DFT results

[r²SCAN] KVBr6 (space group F-43m): median of the energy distribution of optical transitions = 1.290 eV
[BEEF-vdW] Ru5Cu2Ni (space group R-3m) (remark: doubtful: it includes the strain energy of another functional's geometry): E_form = 0.4 eV/atom
[LDA] hcp Ru (space group P63/mmc), +2.25% shear strain between [1-100] and [0001]: density of states N(E) averaged over approximately E_F ± 0.2 eV = 0.782 states/eV per atom, average Fermi velocity = 6.685 10⁵ m/s, strain energy per atom = 4.496 meV/atom, τ = 4.871 GPa
[PBEsol] Co4Ag3 (space group R-3m), -1.5% uniaxial strain along [11-20]: average volume per atom = 13 Å³ per atom
[GFN1-xTB (tight binding)] ordered Si0.25Ge0.75 (space group R3m): average volume per atom = 24 Å³ per atom
[LAK] Ga4Al3As7 (space group R3) (remark: doubtful: the result may owe much to the strain of another method's geometry): computed band gap = 2.1 eV
[r²SCAN] zirconium trisulphide (space group Cmcm), +1.5% uniaxial strain along [001]: computed lowest direct band-gap energy E_dir = 1.416 eV; vs lab value: unstrained ZrS3 (ZrSe3 type, P21/m): smallest direct gap 2.57 eV (single crystal, E perpendicular to b, optical absorption)
[PBEsol] ordered Ca2Sn0.75Ge0.25P2 (space group P1): E_form = -0.8 eV/atom